Calculated properties

With RPBE, we obtain for a Si dangling bond (backed by three Si, a model of the Pb1 centre) near the interface of Si(001)/SiO2 interface, model 2 (1.1 Å into the Si from interface 2, total charge 0, reaction: Si• + H2 → Si-H + H) (remark: one path at one site in one model; the released atom ends up bonded, not free; the same calculation in HSE06 missed its lab check) an energy change from the isolated neutral dangling bond and gaseous H2 to the initial state of 0.45 eV, a TS energy referenced to the separated reactants, neutral dangling bond and gas-phase H2 of 1.34 eV, a relative energy of the final state (zero: separated neutral dangling bond and H2 gas molecule) of 0.82 eV and a reaction energy ΔEr with non-interacting reactants and non-interacting products of 1.46 eV. With r2SCAN+rVV10//rev-vdW-DF2, we obtain for the reaction Ru(C2H5)F4* → RuF4* + C2H5* on Ru(0001) (remark: this method puts whole depositions too far uphill) a reaction energy with each species adsorbed separately of -0.16 eV. Calculations on a Pca2_1 ZrO2 (001) slab in vacuum (6 cation layers) (1 NH3 added per 27 Å² cell on each of the two surfaces, polar c axis, (+) and (−) faces those of the as-cut slab) with r2SCAN on r2SCAN+rVV10 geometries (remark: not checked against measurements; the film left that phase as it relaxed, and what it became depends on the search; rough, as the bare film leaves this phase) yield a reaction energy per NH3 taken up by the bare film (negative if exothermic) of -1.175 eV. With PBE0-D3(BJ) on r2SCAN+rVV10 geometries, we obtain for the reaction Si-H + NH3 → Si-NH2 + H2 of one molecule with one Si-H bond in Si44N62H26 supercell representing amorphous SiN:H with 20 at% H (for the bond that gave the lowest TS in the search) (remark: barely checked against measurements; the glass is a bond-switching model; probably about 0.2 eV too low, to judge by coupled cluster on molecules) an energy barrier relative to the most stable pre-reaction complex at the bond of 1.45 eV. With r2SCAN+rVV10, we obtain for MoO2Cl2 adsorbed on a full inhibitor layer of ethanol (bound by EtOH + OH* → C2H5O* + H2O; 3.4 per nm²), less one molecule per cell, on model native oxide of W: a-WO3, 4.1 OH nm⁻² (1.46 nm² supercell) (remark: one patch of a glass that a learned potential made) a minimum Mo(molecule)–O(surface) distance of 2.34 Å, a precursor Mo height above the top non-hydrogen atom of the undisturbed layer of -0.3 Å and a net Bader charge on the adsorbed molecule of -0.04 e. With rev-vdW-DF2, we obtain for an adlayer of atomic N on Ru/Si-terminated CsCl-type RuSi(110) (surface cell area 0.97 nm²) (remark: not checked against measurements; lies above a mixture of thinner and denser layers in rev-vdW-DF2) an average formation energy per adsorbate with respect to N2 gas, 4.1 adsorbates/nm² of -0.02 eV. Calculations on a wurtzite Al0.67Sc0.33N(0001) capacitor with Ru(0001) electrodes under short-circuit boundary conditions (thickness: 6 cation planes, alloy ordering: zigzag chains of the minority cation, electrodes: hcp Ru strained to the film, model: abrupt, single-domain) with RPBE on r2SCAN+rVV10 geometries (remark: not checked against measurements; the film is so thin that its interfaces distort its middle) yield an Ez in the film (+z along the out-of-plane polarization) of 3.9 MV/cm. With r²SCAN, we obtain for the silicon–oxygen complex (Si_{N}–O_{N}) in β-silicon nitride (lowest-energy configuration for each charge state) (remark: not checked against measurements) a V_rel (q = -1, EF = VBM) of 16.8 Å^3 and a relaxation volume (charge state -1, electron reservoir at the CBM) of 14.5 Å^3. Calculations on a free-standing 0.49 nm thick (11-20) film of Co (P63/mmc) (4 atomic layers, 300 K, current along [1-100]) with r2SCAN on rescaled PBEsol geometries (remark: not checked against measurements) yield a width-normalized ballistic conductance at ΔEF = -0.2 eV of 7.60 G₀/nm, a width-normalized ballistic conductance at ΔEF = -0.1 eV of 7.65 G₀/nm, a width-normalized ballistic conductance at ΔEF = +0.1 eV of 6.89 G₀/nm and a width-normalized ballistic conductance at ΔEF = +0.2 eV of 7.90 G₀/nm. Calculations on a 5-atom Ni cluster on Si(111), with one CH3 on each top Si atom with r2SCAN+rVV10 (remark: this method missed its lab check; reactions weren't searched for, so a lower one may exist) yield an energy of the surface-bond-breaking configuration relative to the lowest-energy intact configuration of 0.00 eV. With rev-vdW-DF2, we obtain for penetration of atomic hydrogen into the aluminum-terminated (110) surface of Al3Ta (most weakly bound atom of a 10.0 atoms/nm² H adlayer (7 per cell), the rest remaining adsorbed, from its most stable subsurface site within 2.15 Å of the surface to its most stable site at a depth of 2.15–5 Å) (remark: not checked against measurements; a lower route may have been missed) an overall classical barrier height (ZPE excluded) of 1.01 eV, a ZPE correction to the activation energy of -0.03 eV and a preexponential factor A at 300 °C of 1.2e+13 s⁻¹. Calculations on the Be–Kr pair (neutral atoms, isolated) (lowest-energy state found, classical scattering from the repulsive branch, Be incident on Kr at rest, as a function of laboratory energy) with scalar-relativistic r2SCAN (remark: not checked against measurements) yield a nuclear contribution to the stopping cross section at 111 eV of 46.0 eV Å², a nuclear contribution to the stopping cross section at 332 eV of 68.3 eV Å², a nuclear contribution to the stopping cross section at 1108 eV of 95.9 eV Å² and a nuclear contribution to the stopping cross section at 3323 eV of 109 eV Å². Calculations on the Pd–W pair (neutral atoms, isolated) (lowest-energy state found, zero impact parameter, as a function of c.m. collision energy) with scalar-relativistic r2SCAN (remark: not checked against measurements) yield a closest-approach distance at 300 eV of 0.953 Å, a closest-approach distance at 1000 eV of 0.725 Å and a closest-approach distance at 3000 eV of 0.534 Å. With HSE, we obtain for P42/nmc tetragonal Hf0.75Zr0.25O2, Sr on 3.12% of cation sites, compensating O vacancies on 1.56% of O sites (no applied stress, one SQS realization with cell contents Hf23Zr8SrO63) (remark: not checked against measurements; the tetragonal cell is distorted, and is tetragonal only on average) a calculated VBM–CBM gap (counting any defect levels) of 5.69 eV. Calculations on the reaction Al(N(CH3)2)(hfac)* → Al(N(CH3)2)* + hfac* on Al-terminated θ-CuAl2(001) (hfac: hexafluoroacetylacetonate) with rev-vdW-DF2 (remark: this method missed its lab check; the barrier may be too low, as DFT didn't follow the whole path; the barrier may be far too high, as the path may not begin at the reactant's lowest pose) yield an activation energy from the adsorbed reactant of 1.02 eV. With ωB97M-V//r2SCAN+rVV10, we obtain for the reaction O-H* + Ta(NMe2)5 → O-Ta(NMe2)4* + HNMe2 (Ta(NMe2)5 = pentakis(dimethylamido)tantalum) on amorphous Al2O3 surface bearing 7.2 OH groups per nm² (1.11 nm² supercell) (remark: r2SCAN+rVV10 missed its lab check on barriers; one patch of a glass that a learned potential made; other bonds change too; the slab has a lower form) an apparent barrier (transition state vs. separated reactants) of -1.29 eV.